r2SCAN+rVV10 gives Al1 As3 In2 (I-4m2) an In-projected ⟨ω_ph⟩ of 124 cm-1, an Al-projected ⟨ω_ph⟩ of 286 cm-1 and an As-projected ⟨ω_ph⟩ of 175 cm-1.
r2SCAN gives Bi2 Hf2 Ni4 Sb2 Zr1 (I-42m) a Hf-projected ⟨ω_ph⟩ of 128 cm-1, a Zr-projected ⟨ω_ph⟩ of 178 cm-1, a Ni-projected ⟨ω_ph⟩ of 199 cm-1, a Bi-projected ⟨ω_ph⟩ of 104 cm-1 and a Sb-projected ⟨ω_ph⟩ of 148 cm-1.
r2SCAN predicts that Ca2 O16 Zr7 (R-3) has a Ca-projected ⟨ω_ph⟩ of 187 cm-1, a Zr-projected ⟨ω_ph⟩ of 228 cm-1 and an O-projected ⟨ω_ph⟩ of 433 cm-1.
r2SCAN+rVV10 predicts that Br3 Ru1 (P63/mcm) has a Ru-projected ⟨ω_ph⟩ of 179 cm-1 and a Br-projected ⟨ω_ph⟩ of 133 cm-1.
r2SCAN gives Bi1 In1 Ni2 Zr2 (I-42d) a Zr-projected ⟨ω_ph⟩ of 167 cm-1, a Ni-projected ⟨ω_ph⟩ of 193 cm-1, an In-projected ⟨ω_ph⟩ of 140 cm-1 and a Bi-projected ⟨ω_ph⟩ of 110 cm-1.
r2SCAN predicts that Ba4 Cu3 O9 Sn1 (Pm-3n) has a Ba-projected ⟨ω_ph⟩ of 113 cm-1, a Cu-projected ⟨ω_ph⟩ of 211 cm-1, a Sn-projected ⟨ω_ph⟩ of 212 cm-1 and an O-projected ⟨ω_ph⟩ of 348 cm-1.
r2SCAN predicts that Ba2 La2 O12 W2 Zn1 (R-3) has a Ba-projected ⟨ω_ph⟩ of 102 cm-1, a La-projected ⟨ω_ph⟩ of 124 cm-1, a Zn-projected ⟨ω_ph⟩ of 171 cm-1, a W-projected ⟨ω_ph⟩ of 192 cm-1 and an O-projected ⟨ω_ph⟩ of 408 cm-1.
r2SCAN+rVV10 gives Cs2 Te1 (Pnma) a Cs-projected ⟨ω_ph⟩ of 51 cm-1 and a Te-projected ⟨ω_ph⟩ of 65 cm-1.
r2SCAN+rVV10 gives Ba1 Cs1 P1 S4 (Pnma) a Cs-projected ⟨ω_ph⟩ of 55 cm-1, a Ba-projected ⟨ω_ph⟩ of 83 cm-1, a P-projected ⟨ω_ph⟩ of 413 cm-1 and a S-projected ⟨ω_ph⟩ of 227 cm-1.
r2SCAN gives Be2 Se3 Zn1 (Cc) a Zn-projected ⟨ω_ph⟩ of 156 cm-1, a Be-projected ⟨ω_ph⟩ of 459 cm-1 and a Se-projected ⟨ω_ph⟩ of 168 cm-1.
r2SCAN+U predicts that Mn1 O8 Sb1 Ti2 (Cmmm) has a Mn-projected ⟨ω_ph⟩ of 287 cm-1, a Ti-projected ⟨ω_ph⟩ of 293 cm-1, a Sb-projected ⟨ω_ph⟩ of 231 cm-1 and an O-projected ⟨ω_ph⟩ of 454 cm-1.
r2SCAN gives H1 O8 P2 Rb1 Zn2 (P-1) a Rb-projected ⟨ω_ph⟩ of 79 cm-1, a Zn-projected ⟨ω_ph⟩ of 187 cm-1, a H-projected ⟨ω_ph⟩ of 1613 cm-1, a P-projected ⟨ω_ph⟩ of 641 cm-1 and an O-projected ⟨ω_ph⟩ of 502 cm-1.
r2SCAN predicts that Bi4 O11 Ta2 (P-1) has a Bi-projected ⟨ω_ph⟩ of 101 cm-1, a Ta-projected ⟨ω_ph⟩ of 175 cm-1 and an O-projected ⟨ω_ph⟩ of 386 cm-1.
r2SCAN+U gives Mo2O3 (R-3c) a Mo-projected ⟨ω_ph⟩ of 217 cm-1 and an O-projected ⟨ω_ph⟩ of 456 cm-1.
r2SCAN predicts that As1 Co1 Fe1 (P-62m) has a phonon band centre of 191 cm-1, a Debye characteristic temperature from the first moment of the phonon spectrum of 367 K, a largest gap in the phonon spectrum of 0 cm-1, a zero-point vibrational energy (ZPVE) of 35.6 meV atom⁻¹ and a c_v at 298 K of 0.365 J/g·K.
r2SCAN predicts that Na4Ga3Ge3O12I (P-43n) has a Na-projected ⟨ω_ph⟩ of 190 cm-1, a Ga-projected ⟨ω_ph⟩ of 255 cm-1, a Ge-projected ⟨ω_ph⟩ of 304 cm-1, an O-projected ⟨ω_ph⟩ of 469 cm-1 and an I-projected ⟨ω_ph⟩ of 55 cm-1.
r2SCAN gives CuAuIn2S4 (Fmm2) a Cu-projected ⟨ω_ph⟩ of 109 cm-1, an Au-projected ⟨ω_ph⟩ of 66 cm-1, an In-projected ⟨ω_ph⟩ of 117 cm-1 and a S-projected ⟨ω_ph⟩ of 258 cm-1.
r2SCAN gives Na8Cu5O10 (Cm) a Na-projected ⟨ω_ph⟩ of 200 cm-1, a Cu-projected ⟨ω_ph⟩ of 243 cm-1 and an O-projected ⟨ω_ph⟩ of 396 cm-1.
r2SCAN gives Cu2 Sb1 (P4/nmm) a Cu-projected ⟨ω_ph⟩ of 130 cm-1 and a Sb-projected ⟨ω_ph⟩ of 113 cm-1.
r2SCAN+rVV10 gives Ba2 Ge1 S2 Te2 (P21/m) a Ba-projected ⟨ω_ph⟩ of 80 cm-1, a Ge-projected ⟨ω_ph⟩ of 197 cm-1, a Te-projected ⟨ω_ph⟩ of 84 cm-1 and a S-projected ⟨ω_ph⟩ of 227 cm-1.
r2SCAN+U+rVV10 gives rhombohedral CrBr3 a Cr-projected ⟨ω_ph⟩ of 236 cm-1 and a Br-projected ⟨ω_ph⟩ of 126 cm-1.
r2SCAN gives MgHgSi2As4 (I-4) a Mg-projected ⟨ω_ph⟩ of 244 cm-1, a Hg-projected ⟨ω_ph⟩ of 62 cm-1, a Si-projected ⟨ω_ph⟩ of 333 cm-1 and an As-projected ⟨ω_ph⟩ of 172 cm-1.
r2SCAN+rVV10 gives Eu1 I2 (Pnma) a Eu-projected ⟨ω_ph⟩ of 76 cm-1 and an I-projected ⟨ω_ph⟩ of 75 cm-1.
r2SCAN gives Ag1 Au1 O4 Y2 (P-6m2) an Ag-projected ⟨ω_ph⟩ of 101 cm-1, an Y-projected ⟨ω_ph⟩ of 179 cm-1, an Au-projected ⟨ω_ph⟩ of 87 cm-1 and an O-projected ⟨ω_ph⟩ of 423 cm-1.
r2SCAN+rVV10 predicts that C4H7ClN2Na2O4S (Imma) has a Cl-projected ⟨ω_ph⟩ of 152 cm-1.
r2SCAN predicts that Eu2 Fe1 H6 (Fm-3m) has a phonon band centre of 756 cm-1, a Debye characteristic temperature from the first moment of the phonon spectrum of 1450 K, a largest gap in the phonon spectrum of 508 cm-1, a zero-point vibrational energy (ZPVE) of 140.5 meV atom⁻¹ and a c_v at 298 K of 0.287 J/g·K.
r2SCAN+rVV10 predicts that CrTeS4 (P2/m) has a phonon band centre of 219 cm-1, a Debye characteristic temperature from the first moment of the phonon spectrum of 421 K, a largest gap in the phonon spectrum of 0 cm-1, a zero-point vibrational energy (ZPVE) of 40.8 meV atom⁻¹ and a c_v at 298 K of 0.439 J/g·K.
r2SCAN gives Ca3 Pd1 (Pnma) a Ca-projected ⟨ω_ph⟩ of 136 cm-1 and a Pd-projected ⟨ω_ph⟩ of 71 cm-1.
r2SCAN gives Mo4Co2C (Fd-3m) a Mo-projected ⟨ω_ph⟩ of 180 cm-1, a Co-projected ⟨ω_ph⟩ of 213 cm-1 and a C-projected ⟨ω_ph⟩ of 596 cm-1.
r2SCAN gives CaAgP (Pnma) a Ca-projected ⟨ω_ph⟩ of 184 cm-1, an Ag-projected ⟨ω_ph⟩ of 82 cm-1 and a P-projected ⟨ω_ph⟩ of 228 cm-1.
r2SCAN+U predicts that Mn2(HPO3)F2 (Pnma) has a Mn-projected ⟨ω_ph⟩ of 193 cm-1, a H-projected ⟨ω_ph⟩ of 1462 cm-1, a P-projected ⟨ω_ph⟩ of 583 cm-1, an O-projected ⟨ω_ph⟩ of 485 cm-1 and a F-projected ⟨ω_ph⟩ of 261 cm-1.
r2SCAN predicts that Mg2SiO4 (Fd-3m) has a Mg-projected ⟨ω_ph⟩ of 362 cm-1, a Si-projected ⟨ω_ph⟩ of 567 cm-1 and an O-projected ⟨ω_ph⟩ of 519 cm-1.